- Ti6PtTe2 in P-62m, no. 189, (10-10) facet, 12.5 Å film: HISS electronic DOS in a window of about ±0.2 eV centered on the Fermi energy 0.562 states/eV per atom
- Sn3P4 in R-3m, neutral P vacancy (site 2 of 2), 28-atom cell, Sn-rich: DFT-PBEsol defect formation enthalpy ΔHf 0.3 eV
- ordered Cd0.75Zn0.25Se0.75Te0.25 in Pm, no. 6: DFT-PBEsol calculated largest gap near EF 0.595 eV, calculated energy of the lowest unoccupied state relative to the highest occupied state 0.595 eV
- MnFe3 in I4/mmm, no. 139: MEAM (force field) (remark: without LO-TO splitting) highest optical phonon frequency at Γ 223 cm^-1
- Ga7P4As3 in Cm, Mg substituting for Ga (site 7 of 7), 1 in 14: DFT-HSE06 substitution energy E_sub 0.9 eV
- KInSe in Cmcm, no. 63, (100) facet, 12.1 Å film: DFT-r2SCAN (remark: doubtful) work function 3.0 eV
- NaClF2 in R-3m, no. 166, (10-10) facet, 8.6 Å film: DFT-HSE06 calculated energy band gap 3.7 eV
- ZrSnSe4 in P2_1/m, no. 11: r2SCAN+D3(BJ) directional harmonic mean hole mass ⟨1/mh*⟩⁻¹ 0.464 mₑ
- TiRuPtSn in Imm2: DFT-r2SCAN lattice parameter a 4.117 Å, cell length b 4.117 Å, c-axis lattice parameter 7.493 Å, density ρ 12.10 g/cm³, mean nearest-neighbour distance 2.783 Å, avg. distance from Pt to its 12 NNs 2.826 Å
- Y6Sb5Se in C2/m, no. 12: DFT-r2SCAN electronic DOS in a window of about ±0.4 eV centered on the Fermi energy 0.211 states/eV per atom
- Ga2Se5 in I4/m: HLE17 calculated energy band gap 2.0 eV
- Ca2PdCuAl4 in Amm2, (010) surface, 4.2 Å film: DFT-HSE06 work function 3.1 eV
- Cd2HgSe3 in R3, no. 146, aluminum replacing cadmium (Al_Cd) (site 1 of 2), 1 in 8: DFT-r2SCAN lattice parameter a 7.545 Å, c-axis lattice parameter 21.14 Å, average distance from the dopant site to its 4 nearest neighbors 2.439 Å, change in cell volume per atom -0.478 %
- zinc metasilicate in Pnc2, no. 30, (010) facet, 3.6 Å film: DFT-PBEsol surface formation energy 1.1 J/m²
- Hf2Ta3NbC6 in P-1: r2SCAN+SOC electronic DOS in a window of about ±0.4 eV centered on the Fermi energy 0.274 states/eV per atom
- silver(I) phosphate in R3c, no. 161, germanium replacing phosphorus (Ge_P), 1 in 8: r2SCAN+rVV10 calculated largest gap near EF 0.720 eV, calculated energy of the lowest unoccupied state relative to the highest occupied state 0.000 eV
- HfPtGe in Pnma, no. 62, (001) facet, 15.3 Å film: r2SCAN+rVV10 surface formation energy 2.4 J/m²
- VMo in Fd-3m, no. 227, (001) facet, 10.6 Å film: LDA+SOC calculated energy band gap 0.0 eV
- CsHgTlCl6 in P312: DFT-r2SCAN average volume per atom 35 Å³/atom
- Al3P2Sb in P3m1, S substituting for P (site 1 of 2), 1 in 18: revTPSS (remark: doubtful: it includes the strain energy of another functional's geometry) substitution energy E_sub 0.2 eV
- K2CuP in Cmcm, no. 63: DFT-HSE06 calculated largest gap near EF 1.912 eV, calculated energy of the lowest unoccupied state relative to the highest occupied state 1.912 eV
- Y2Ni3TlGe4 in P-4m2, no. 115: DFT-r2SCAN (remark: doubtful: the k-mesh, or the interpolation on it, may be too coarse) lattice parameter a 4.110 Å, c-axis lattice parameter 10.30 Å
- Ba2FeBiO6 in I4/mmm, neutral H interstitial, 30-atom cell, from the pure elements: DFT-r2SCAN (remark: not the ground state) defect formation enthalpy ΔHf -0.6 eV
- CV2 in Pbcn, no. 60, (110) facet, 3.5 Å film: DFT-r2SCAN mean nearest-neighbour distance 1.985 Å, vertical distance between the film's topmost and bottommost nuclei 2.064 Å, minimum nearest-neighbour distance 1.978 Å